Calculated properties

At the r2SCAN meta-GGA level, the BaB5O4(010) surface [Pmn21] shows a surface energy γ of 1.4 J m⁻².

At the r2SCAN meta-GGA level, the Cs3Ag3Bi2(40-1) surface [C2/m] (remark: perhaps lowered by a distortion) shows a surface energy γ of 0.3 J m⁻².

According to r2SCAN meta-GGA, the NbMnAs(210) surface [Pnma] has a surface energy γ of 1.3 J m⁻².

At the DFT (PBEsol) level, the ScMoFeRu3Ga2(001) surface [Cmme] shows a surface energy γ of 2.2 J m⁻².

At the r2SCAN+U level, the TiV2O4(013) surface [Imma] (remark: may be polar) shows a surface energy γ of 1.4 J m⁻².

According to r2SCAN meta-GGA, the (22-41) surface of Ba2Sr3Si7 [P-62m] has a surface energy γ of 0.7 J m⁻².

At the r2SCAN meta-GGA level, the (331) surface of Pd2MnIn [Fm-3m] shows a surface energy γ of 1.3 J m⁻².

According to DFT-LDA, the NaCr5C9Se8(001) surface [C2/m] has a surface energy γ of 0.1 J m⁻².

According to r2SCAN meta-GGA, the Ag2HgZnBr4(211) surface [I-42m] (remark: perhaps lowered by a distortion) has a surface energy γ of 0.0 J m⁻².

At the r2SCAN meta-GGA level, the C14 HfFe2(11-22) surface [P63/mmc] shows a surface energy γ of 2.6 J m⁻².

At the r2SCAN+rVV10 level, the NiTe3O8(110) surface [Ia-3] (ISPIN = 1) (remark: may be polar) shows a surface energy γ of 1.0 J m⁻².

According to r2SCAN+rVV10, the NaAlO2(110) surface [Pna21] has a surface energy γ of 1.5 J m⁻².

At the r2SCAN+U level, the La5Cr5O14(100) surface [C2] shows a surface energy γ of 1.4 J m⁻².

According to r2SCAN meta-GGA, the Sc2NiCu(103) surface [P4/mmm] (ISPIN = 1) has a surface energy γ of 1.5 J m⁻².

According to r2SCAN meta-GGA, the β-SrBr2(331) surface [Fm-3m] has a surface energy γ of 0.2 J m⁻².

According to DFT (PBEsol), the MnFe2B(301) surface [Pnma] has a surface energy γ of 3.2 J m⁻².